Compound  Case  Method  Ca effective coordination number  Average bond distance of Ca to its bonded neighbors [Å]  Hf effective coordination number  Average bond distance of Hf to its bonded neighbors [Å]  O effective coordination number  Average bond distance of O to its bonded neighbors [Å]
antipolar Pbca-HfO$_{2}$ with 3.12% of the host cations replaced by calcium and 1.56% of the oxygen sites left vacant to compensate  Hf$_{31}$CaO$_{63}$ SQS supercell, one configuration, matched to the polar phase's (001) plane at +2% biaxial strain, own lowest-energy orientation  r2SCAN+rVV10  6.0  2.324  6.7  2.141  3.4  2.141